## ordered Hf₀.₅Zr₀.₅O₂ (space group Pc), N–N complex (N_{O}–N_{O}), polar orthorhombic phase, Hf and Zr in alternate (001) planes, charge +4, at a 4-fold site of O, C1 symmetry, local vibrational mode: the only one, mainly a stretch of N-N
HSE06 at r2SCAN's lattice results
remark: its lab check passed, but had no case like this
harmonic vibrational wavenumber: 2346 cm^-1

## Ru(0001)-(2×2) with 0.25 ML of O in hcp sites, surface O atom (bonded to Ru, and to Si of the adsorbate; 0.8 Å above the adsorbate-free surface's top heavy atom) beside reacted SiH2(NMe2)2 (split into C4H12N2Si (on O and Ru) and 2 × H (on Ru)), coverage 0.99 × 10¹⁴ cm⁻²
RPBE ΔSCF on r2SCAN+rVV10 geometries results
remark: its lab check passed, but had no case like this; other products may be lower
O 1s core-level binding energy (CLBE, Fermi-level reference, aligned to one measured peak): 529.34 eV

## wurtzite AlN alloyed with Zn and Ta at 16.7% and 8.33% of the cation sites, respectively, zero stress, one Al₃₆Zn₈Ta₄N₄₈ special quasirandom structure (SQS)
hybrid DFT (HSE06) results
remark: not checked against measurements
lattice parameter a: 3.165 Å
c: 5.040 Å

## In-Ga-Zn oxide (amorphous, 1:1:4 metal atomic ratio), In atom (bonded to 6 O; 3.80 Å from the defect) at an O vacancy holding one H (charge -1; as H on metal; the missing O was bonded to 1 In and 2 Zn; nearest metals Zn at 1.9 Å, Zn at 1.9 Å, In at 2.5 Å, Zn at 3.0 Å and Ga at 3.1 Å)
DFT (r2SCAN) results
remark: such values missed their lab check, which had only other elements; a learned potential made the glass; metals trap two of the electrons, and in HSE06 such forms are almost never as stable as charge +1; includes a lasting rearrangement of the glass; the sign means little, as η is near 1
quadrupole coupling constant C_Q of ¹¹⁵In: 132 MHz
EFG tensor asymmetry: 0.91

## pristine Mo(110) compared to a-SiO₂ with a surface OH density of 4.1 per nm², initial uptake of trimethylgallium with no inhibitor, gas-phase precursor at a pressure of 10 Pa
transition-state theory on optB88-vdW//r2SCAN+rVV10 (no better than guessing on published processes) results
remark: r2SCAN+rVV10 missed its lab check on sticking probabilities; first steps on ideal surfaces, not a film's selectivity; one patch of a glass that a learned potential made; the slab has a lower form; this approach missed its lab check on selectivity; uptake on Mo(110) may be too high
log10 uptake rate on Mo(110) minus log10 uptake rate on SiO₂ at 150 °C: 0.1
log10 uptake rate on Mo(110) minus log10 uptake rate on SiO₂ at 250 °C: 0.7
log10 uptake rate on Mo(110) minus log10 uptake rate on SiO₂ at 350 °C: 1.3

## one Fe atom on a free-standing octahedral (1T) HfSe₂ monolayer missing one Se atom from its upper face
r2SCAN+rVV10 results
remark: not checked against measurements; assumes that the spin changes freely
ΔE‡ for downward passage through the sheet, relative to the landing site on the upper face: 0.81 eV
out-of-plane diffusion barrier across the sheet from the bottom side, from the landing site: 1.13 eV

## gas-phase dissociation SiMe3(NMe2)⁺ → SiMe2(NMe2)⁺ + CH3
ωB97M-V//ωB97X-D3(BJ) results
remark: not checked against measurements
ΔE of dissociation at 0 K: 1.73 eV

## Si(100)-(2×1), with one H on each dimer atom versus amorphous SiO2 with 4.1 OH per nm², initial uptake of Mo(C6H6)2 with no inhibitor, precursor at 10 Pa
transition-state theory on rev-vdW-DF2//r2SCAN+rVV10 (no better than guessing on published processes) results
remark: this method missed its lab check on sticking probabilities; first steps on ideal surfaces, not a film's selectivity; one patch of a glass that a learned potential made; the limits are for a further step that takes 1 s or no time; the slab has a lower form; this approach missed its lab check on selectivity; uptake on H-terminated Si is rough; uptake on SiO2 may be too low
lower limit of log₁₀[r_uptake(H-terminated Si)/r_uptake(SiO₂)] at 150 °C: -11.5
lower limit of log₁₀[r_uptake(H-terminated Si)/r_uptake(SiO₂)] at 250 °C: -9.0
lower limit of log₁₀[r_uptake(H-terminated Si)/r_uptake(SiO₂)] at 350 °C: -7.4
high end of the range of log10(rate of uptake on Si with H termination / rate on SiO₂) at 150 °C: -8.0
high end of the range of log10(rate of uptake on Si with H termination / rate on SiO₂) at 250 °C: -3.7
high end of the range of log10(rate of uptake on Si with H termination / rate on SiO₂) at 350 °C: -0.7

## gas-phase reaction HfCpCl3 + HOSiH2OSiH2OH → Hf(OSiH2OSiH2OH)Cl3 + CpH, second reactant: a molecular model of a pair of neighbouring silanols; surface modeled: silica
ωB97M-V//ωB97X-D3(BJ) results
remark: another of the model's groups binds in the highest saddle, which may lie too low
ratio of the Eckart tunneling-corrected to the uncorrected rate constant for the highest TS at 100 °C: 2.4
ratio of the Eckart tunneling-corrected to the uncorrected rate constant for the highest TS at 200 °C: 1.8
ratio of the Eckart tunneling-corrected to the uncorrected rate constant for the highest TS at 300 °C: 1.5
ratio of the Eckart tunneling-corrected to the uncorrected rate constant for the highest TS at 400 °C: 1.4

## TaF₅ on clean α-Al₂O₃(0001), not dissociated, surface concentration 0.73E14 cm-2
r2SCAN+rVV10 results
net atoms-in-molecules (Bader) charge on the adsorbate: -0.52 e
adsorption-induced change in vacuum level, ΔE_vac: 0.71 eV

## fluorinated (1̄11)-oriented slab of monoclinic HfO₂ with 18.3 × 10¹⁴ fluorine atoms per cm², ligand transfer F* + AlCl(CH3)2 → CH3* + AlFCl(CH3), which hands CH3 to a top Hf atom (originally bonded to 5 F and 3 O; already with 1 CH3 in place of as many F), periodic surface cell, 1.31 nm² in area
rev-vdW-DF2//r2SCAN+rVV10 results
remark: not checked against measurements; a surface atom is also pulled from its site; the product has a lower form; the starting surface has a lower form; the surface is metastable, as it has a lower form
net reaction energy including product desorption, relative to the separated reactants: 0.87 eV
desorption energy of the product molecule: 1.90 eV

## aqueous equilibrium [FeF3(H2O)2]⁻ ⇌ [FeF3(OH)]²⁻ + H2O + H⁺
ωB97M-V/C-PCM//B3LYP-D4 with no outer waters and a literature proton hydration energy results
remark: the same calculation in ωB97M-V/SMD missed its lab check
pK_a at 25 °C: 14.9

## dissociative electron attachment to gas-phase SnClI₂ yielding Cl⁻ and SnI₂
B2GP-PLYP-D3(BJ)//ωB97X-D3(BJ) results
remark: not checked against measurements
thermochemical threshold at 0 K: -1.49 eV

## bare Cu(100), HfCl4 adsorbed on a full inhibitor layer of aniline (bound by aniline → C6H6N* + ½ H2; 3.9 per nm²), 1.01 nm² cell
transition-state theory on rev-vdW-DF2//r2SCAN+rVV10 results
remark: not checked against measurements; with estimated vibrations
Arrhenius activation energy for molecular desorption (250 °C): 0.41 eV
log10 of the first-order rate constant for molecular desorption in s⁻¹ at 150 °C: 11.6
log10 of the first-order rate constant for molecular desorption in s⁻¹ at 250 °C: 12.5

## Pca2_1 ZrO₂ (110) slab in vacuum (8 cation layers), P ∥ c, 5 H₂O(ads) per face, 37 Å² cell
one-shot HSE06 on r2SCAN+rVV10 orbitals and geometries results
remark: not checked against measurements; some molecules are loosely bound and turn easily; sensitive to the arrangement of H
Δ(E_vac − E_VBM) relative to the bare film (bulk VBM, mean of the two faces): -0.35 eV

## In-Ga-Zn oxide (amorphous, 2:1:3 metal atomic ratio), O atom (bonded to 3 In and 1 Zn; 2.56 Å from the defect) at interstitial H (charge +1; as a hydroxyl; nearest metals Ga at 2.4 Å, In at 2.6 Å, In at 2.7 Å, In at 2.8 Å and In at 3.1 Å)
LAK on r2SCAN geometries results
remark: such values missed their lab check; a learned potential made the glass
¹⁷O NMR quadrupolar coupling parameter C_Q: -1.98 MHz

## α-cristobalite SiO₂(101) surface with a single-silanol density of 4.9 nm⁻², reaction O-HfCl3* + MeOH → O-HfCl2(OMe)* + HCl (co-reactant's ligand exchange; following O-H* + HfCl4 → O-HfCl3* + HCl; the grafted Hf is bonded to one O and one OH of the surface), slab model with a 1.63 nm² lateral cell
r2SCAN+rVV10 results
ZPE contribution to the surface reaction barrier Ea, referenced to the adsorbed reactant: -0.12 eV
zero-point vibrational contribution to the energy of the activated complex, relative to the separated reactants: -0.04 eV
ZPE shift of the initial-state adsorption energy (before reaction): 0.08 eV
zero-point vibrational energy (ZPVE) correction to the reaction energy between separated reactants and separated products: -0.11 eV

## the reaction BHF* → BH* + F* on Rh(211)
r2SCAN+rVV10//rev-vdW-DF2 results
remark: the same calculation in rev-vdW-DF2 missed its lab check; a lower path, on which other bonds change too, may exist; the slab's lower magnetic state isn't used
reaction barrier measured from the adsorbed reactant: 0.81 eV

## tantalum mononitride (space group P6̄m2), randomly placed H atoms on N sites, mean over directions with stationary atoms, defect-to-lattice-site ratio 11.8:100, or 24% of the nitrogen positions
PBEsol + Kubo-Greenwood results
remark: not checked against measurements; unreliable and perhaps mostly an artifact, as the method gives even the perfect crystal a sizable resistivity; the host has few or slow carriers, so it may be off severalfold; many defects may have changed form on relaxing; not fully relaxed
residual resistivity ρ0: 389 μΩ-cm
residual resistivity per unit defect concentration: 33 μΩ cm per % of sites

## amorphous WO₃ with an OH density of 4.1 nm⁻², as a model of native W oxide, reaction O-[C5H13O2Si]* + Ru(EtCp)2 → O-Ru(EtCp)* + [C5H13O2Si]EtCp (Ru(EtCp)2 = bis(ethylcyclopentadienyl)ruthenium) at a full inhibitor layer of trimethoxy(propyl)silane (bound by Si(nPr)(OMe)3 + H* → SiC5H13O2* + CH4O; 2.0 per nm²), less one molecule per cell,, 1.46 nm² surface unit cell, gas-phase pressure of 10 Pa
transition-state theory on r2SCAN+rVV10 results
remark: not checked against measurements; from a constrained structure, not a true saddle; one patch of a glass that a learned potential made; with estimated vibrations
log10 of the prefactor of the reaction from the adsorbed state in s⁻¹ at 250 °C: 13.2
log10[k(250 °C)/s⁻¹] for the adsorbed precursor state reacting: -38.1

## the aqueous cleavage of the Si-B bond of Si(OH)3-BH3⁻ (a cluster model of boron-doped silicon) by HF2⁻, 3 further explicit waters, etchant at 1 mol/L, direct path with no adduct
DLPNO-CCSD(T)/CBS//B3LYP-D4 plus ωB97M-V/SMD solvation results
remark: this method missed its lab check; continuum solvation is poor at so high a charge
complexation free energy at 25 °C (reactant complex minus separated reactants): 24.3 kJ/mol
Gibbs free energy of the first transition state (H transfer) relative to the separated reactants at 25 °C: 110.9 kJ/mol
free energy of the intermediate before bond cleavage with respect to the isolated reactants at 25 °C: 43.4 kJ/mol
Gibbs energy of the second transition state relative to the separated reactants (Si-F forms and Si-B breaks, 25 °C): 78.0 kJ/mol
G_rel of the product complex (25 °C, reference: infinitely separated reactants): -97.5 kJ/mol

## wurtzite zinc(II) oxide (space group P6₃mc), Zn vacancy (V_{Zn}), charge 0, spin 1, about Cs symmetry, nucleus: O with 3 Zn at 1.89 to 1.90 Å, 3.52 Å from the atom with the most spin
hybrid DFT (HSE06) results
¹⁷O principal hyperfine coupling constant (smallest in magnitude): 0.50 MHz
¹⁷O HFC principal value Aii (second largest in magnitude): -0.72 MHz
largest-magnitude principal value of the ¹⁷O hyperfine tensor: -7.79 MHz
core spin-polarisation contribution to A_iso(¹⁷O): 2.61 MHz

## bare Pt(111) versus amorphous SiO2 with 4.1 OH per nm², initial uptake of Mo(CO)6 with no inhibitor, precursor at 10 Pa
transition-state theory on rev-vdW-DF2//r2SCAN+rVV10 (no better than guessing on published processes) results
remark: this method missed its lab check on sticking probabilities; first steps on ideal surfaces, not a film's selectivity; one patch of a glass that a learned potential made; the slab has a lower form; this approach missed its lab check on selectivity; uptake on Pt(111) may be too high
log10 uptake rate on Pt(111) minus log10 uptake rate on SiO₂ at 150 °C: 11.6
log10 uptake rate on Pt(111) minus log10 uptake rate on SiO₂ at 250 °C: 10.3
log10 uptake rate on Pt(111) minus log10 uptake rate on SiO₂ at 350 °C: 9.3

## gas-phase IrCl(CO)₃···Al(CH₃)₃ adduct formed prior to ligand exchange to Ir(CH₃)(CO)₃ and Al(CH₃)₂Cl, S = 0
r2SCAN-D4//ωB97X-D3(BJ) results
remark: not checked against measurements
enthalpy at 298 K with respect to the infinitely separated reactants: -50.8 kJ/mol